The (210) surface of Mo2ReAl [Fm-3m] was studied in r2SCAN, where its work function equals 4.27 eV.

Within r2SCAN, Zr6Cu17Al7 [No. 225] is found to have a net spin moment of 0.00 Bohr magnetons per atom.

Within r2SCAN, the CaPbAlNbO6(11-20) surface [No. 146] is found to have a surface energy of 1.15 J/m².

LaRuInH2 [No. 194] was studied in r2SCAN, where its volumetric mass density equals 7.41 g cm⁻³, its energy above the lowest-energy combination of other phases equals 50 meV atom⁻¹, its energy of cohesion equals 3.94 eV atom⁻¹ and its density of states at the Fermi level equals 0.43 per eV per atom.

Within r²SCAN+rVV10, Ag2GeTe3 [No. 9] is found to have a volumetric mass density of 6.46 g cm⁻³, an energy above the lowest-energy combination of other phases of 4 meV atom⁻¹ and an energy of cohesion of 3.05 eV atom⁻¹.

Within r2SCAN, MnTi3N4 [P4/mmm] is found to have a net spin moment of 0.00 Bohr magnetons per atom.

CoGeTeO6 [No. 35] was studied in r²SCAN+U, where its heat of formation equals -1.45 eV atom⁻¹.

YPt4Ge3 [No. 123] was studied in PBEsol, where its net spin moment equals 0.00 Bohr magnetons per atom.

the Ba3GaO(2 1 1) surface [No. 221] was studied in r2SCAN, where its work function equals 2.22 eV.

the LaCoSi3(0 0 1) surface [No. 12] (non-spin-polarized) was studied in r2SCAN, where its surface energy equals 1.05 J/m².

Within r2SCAN, NaTi3N4 [No. 166] is found to have a mean atomic volume of 10.3 Å³/atom.

Within HSE06, GdGaO3 [No. 62] (remark: without LO-TO splitting) is found to have a highest phonon wavenumber at q = 0 (without LO–TO splitting) of 685 cm⁻¹.

Within HSE06, AgAsO3 [Fd-3m] is found to have a calculated direct gap Eg^dir of 1.20 eV and a calculated electronic band gap Eg with SOC included of 1.07 eV.

Within r2SCAN, Hf3CuBe5 [No. 36] is found to have a heat of formation of -0.17 eV atom⁻¹.

Within r2SCAN, Li3Zn4SbS8 [P-4] is found to have a mean atomic volume of 20.5 Å³/atom.

ZrTiMoO7 [No. 14] was studied in r²SCAN+rVV10, where its net spin moment equals 0.00 Bohr magnetons per atom.

Ba4Mn4SiO3(PO4)(P2O7)3 [No. 1] was studied in r²SCAN+U, where its shear modulus of elasticity equals 29 GPa and its Young's modulus equals 74 GPa.

Ti8Si3N10 [No. 160] was studied in r2SCAN, where its volumetric mass density equals 4.63 g cm⁻³, its energy above the lowest-energy combination of other phases equals 74 meV atom⁻¹, its energy of cohesion equals 6.35 eV atom⁻¹ and its density of states at the Fermi level equals 0.23 per eV per atom.

NiPt2SnSb2 [No. 194] was studied in r2SCAN, where its bulk elastic modulus equals 135 GPa.

The (11-28) surface of LiSr2AsSe [P63/mmc] was studied in r²SCAN+rVV10, where its VBM depth below vacuum equals 3.77 eV.

Mn9Fe11Ge12 [P-62m] was studied in r2SCAN, where its net spin moment equals 1.74 Bohr magnetons per atom.

Within r²SCAN+rVV10, Ge15As8Te4 [No. 223] is found to have a mean atomic volume of 22.1 Å³/atom.

the ThPt12(1 1 0) surface [No. 139] was studied in r2SCAN, where its surface energy equals 1.40 J/m².

Within HSE06, NaBaMnAlS4 [I-4] is found to have a calculated Eg of 3.40 eV.